- clean TiN(100) surface, surface Ti atom (bonded to 5 N, and to C of the adsorbate; 0.1 Å above the adsorbate-free surface's top heavy atom) beside the adsorbed product of the step ZnEt2 → ZnEt* + Et*, surface coverage 0.86 nm⁻²: r2SCAN ΔSCF on r2SCAN+rVV10 geometries (remark: its lab check passed, but had no case like this; its calibration, in a metal, may not carry over; the product may have lower forms) Ti 2p3/2 binding energy (referenced to the Fermi level, calibrated to one measured line) 455.11 eV